First-principles data

## Zn substituting for one Mo atom at a depth of 2.4 Å in Si-terminated hexagonal MoSi$_{2}$(10$\bar{1}$1)
rev-vdW-DF2 results
remark: metastable, as a structure with a displaced host atom lies lower
height of Zn above the clean surface's top atoms: -2.41 Å
displacement of Zn from the lattice site: 0.18 Å
distance from Zn to the nearest Si: 2.57 Å
distance from Zn to the nearest Mo: 3.00 Å
Bader charge of Zn: 0.18 e
largest displacement of a host atom: 0.39 Å